InCr3O4Cl4 [Pmm2, #25], atomically thin sheet, 2L; rVV10 (remark: doubtful); ionization potential: 5.5 eV
ordered W0.5Mo0.5O3 [P4mm, #99], neutral vacancy on the O sublattice (V_{O}) (next to 1 W), 32-atom supercell; DFT (r2SCAN); calculated widest gap near the Fermi level: 0.579 eV; calculated gap between filled and empty levels: 0.000 eV
Ti3Ta3Ru4Cu2 [P-3m1, #164], neutral vacancy on the Ti sublattice (V_{Ti}) (8-fold site), 36-atom supercell; DFT (r2SCAN); density of states within about 0.4 eV of the Fermi level: 0.485 states/eV per atom
CdZnGe2O6 [R3, #146], neutral vacancy on the Cd sublattice (V_{Cd}), 40-atom supercell; DFT (PBE); mean outward shift of the defect site's first shell of neighbours: -0.004 Å
CoC2N2S2 [C2/m, #12], atomically thin sheet, number of layers: 1; rVV10; net magnetic moment: 0.1 μB per atom
CoSb3 [Im-3, #204], neutral vacancy on the Sb sublattice (V_{Sb}), 32-atom supercell; DFT (r2SCAN) (remark: doubtful: the moment doesn't fit the electron count, so bands are partly filled on this k-mesh); net spin moment of the cell: 1.5 μB; largest spin moment on one atom: 0.783 μB
InGaPAs [P3m1], Hg substituting for In (next to 3 As and 1 P), 1 in 8; DFT (r2SCAN) (remark: doubtful: it includes the strain energy of another functional's geometry); substitution energy: 1.4 eV
W2MoTe3SSe2, atomically thin sheet; revTPSS (remark: doubtful); electron affinity: 3.4 eV